{"formula": "(SiO₂)₀.₅₂₂(B₂O₃)₀.₁₈₅(CaO)₀.₂₀₄(Y₂O₃)₀.₀₈₉ glass", "xc": "r2SCAN+rVV10", "remark": "a learned potential made the glass", "harmonic lattice specific heat CV at 100 K [J g⁻¹ K⁻¹]": 0.270, "harmonic lattice specific heat CV at 150 K [J g⁻¹ K⁻¹]": 0.407, "harmonic lattice specific heat CV at 200 K [J g⁻¹ K⁻¹]": 0.518, "harmonic lattice specific heat CV at 250 K [J g⁻¹ K⁻¹]": 0.609, "harmonic lattice specific heat CV at room temperature [J g⁻¹ K⁻¹]": 0.684, "harmonic lattice specific heat CV at 400 K [J g⁻¹ K⁻¹]": 0.797}